DFT results

| Formula | System | Functional | Remark | Result |
|---|---|---|---|---|
| C on Ga's site with added H near the interface of Al2O3 on cation-terminated In0.5Ga0.5As(001) | 2.9 Å into the In0.5Ga0.5As from interface 1, the upper cation-terminated (001) face of In0.5Ga0.5As against Al2O3 | HISS | one site in one model; includes a wider rearrangement of the stack; the defect moves or rebonds away from this site; the same calculation in HSE06 missed its lab check | +2/0 CTL relative to the In0.5Ga0.5As VBM 0.24 eV |
| In on P's site near the interface of pseudomorphic In0.5Ga0.5As on InP(001) | 8.1 Å into the InP from interface 1, at a site bonded to 4 In | TASK | one site in one model; the same calculation in HSE06 missed its lab check | +1/0 CTL relative to the In0.5Ga0.5As VBM 0.08 eV; 0/-1 CTL relative to the In0.5Ga0.5As VBM 0.43 eV |